Formula, Symmetry, System, observed, Functional, Result
Li2Ba2BiSb, Imma, +2% biaxial strain in the (001) plane, -, MACE-MPA-0 (machine-learned potential), energy relative to the unstrained structure 4.685 meV per atom; average in-plane stress (tensile positive) 1.133 GPa
CrPt12Zn3, "P4/mmm, tetragonal", -1% (001) biaxial strain, -, r2SCAN, magnetic moment 0.2 μB per atom
lanthanum hexaboride, "Pm-3m, cubic", -, "Young's modulus = 479 GPa (298 K), C11 = 474 GPa (single crystal, 200 K, ultrasonic), C12 = 18 GPa (single crystal, 200 K, ultrasonic), C44 = 84 GPa (single crystal, 200 K, ultrasonic), Poisson's ratio = 0.2", SevenNet-l3i5 (machine-learned potential), shear modulus (VRH average) 84.65 GPa; Hill-averaged Young's modulus 219.0 GPa; elastic constant C11 368.1 GPa; elastic constant C12 80.93 GPa; elastic constant C44 58.58 GPa; Poisson's ratio (Voigt–Reuss–Hill average) 0.293
LiBa2AgP2, "P-6m2, hexagonal", -, -, SOGGA11, harmonic mean of the directional hole effective masses 0.180 m0; shear modulus (VRH average) 28.02 GPa; Hill-averaged Young's modulus 67.47 GPa; elastic constant C11 88.15 GPa; elastic constant C12 24.68 GPa